crystal & space group & system & method & remark & result \\
\hline
Sc4PdIn3 & - & (110) film, about 9 Å thick (on the ordered crystal's own axes), with Tl for the outermost In & HSE12s & - & DOS near E$_F$ (about ±0.2 eV) 0.569 states/eV per atom \\
RbPt2Se3 & R-3m & - & LDA & doubtful: it includes the strain energy of another functional's geometry & formation energy per atom -0.6 eV per atom \\